Simulation summary

A thin (0001)-oriented layer of elemental silver (t ≈ 14 Å, outermost Ag atoms replaced with Rh) was studied in GGA-PBE, where its mean NN distance equals 2.858 Å, its geometric thickness (center to center of the outermost atoms) equals 11.71 Å and its shortest interatomic distance between a substituted site and the remainder of the film equals 2.820 Å.

A (101) slab of Sr-122 (I4/mmm, #139) (3.8 Å slab) was studied in GGA-PBE, where its mean NN distance equals 2.529 Å, its geometric slab thickness excluding atomic radii equals 3.432 Å and its minimum interatomic distance equals 2.308 Å.

A (11-20) slab of Cd2PI (P3m1, #156) (6.5 Å slab) was studied in GGA-PBEsol, where its mean NN distance equals 2.557 Å, its geometric slab thickness excluding atomic radii equals 4.841 Å and its minimum interatomic distance equals 2.424 Å.

Within GGA-PBE, the (11-20) surface of w-BN (P63mc) (6.4 Å film) is found to have a mean NN distance of 1.495 Å, a geometric slab thickness excluding atomic radii of 5.027 Å and a minimum interatomic distance of 1.416 Å.

Within PBE+D3(BJ), a 2D sheet of Hf3S4Se2 (C2/m, #12) (layer count 1) is found to have a mean NN distance of 2.562 Å, a geometric thickness (center to center of the outermost atoms) of 3.307 Å, a unit-cell parameter a of 3.651 Å and a unit cell dimension b of 18.93 Å.

A 2D sheet of 1T-vanadium ditelluride (P-3m1, #164) (2 layers thick) was studied in PBE+D3(BJ), where its mean NN distance equals 2.676 Å, its geometric thickness (center to center of the outermost atoms) equals 9.995 Å and its mean interlayer distance equals 6.511 Å.

Within GGA-PBEsol, a (101) slab of dinickel boride (I4/mcm, #140) (8.0 Å slab) is found to have a mean NN distance of 2.036 Å, a geometric slab thickness excluding atomic radii of 6.743 Å and a minimum interatomic distance of 1.992 Å.

A (110) slab of Li2ClF (P4/mmm, #123) (16.5 Å slab) was studied in r²SCAN, where its mean NN distance equals 2.098 Å, its geometric slab thickness excluding atomic radii equals 15.79 Å and its minimum interatomic distance equals 1.788 Å.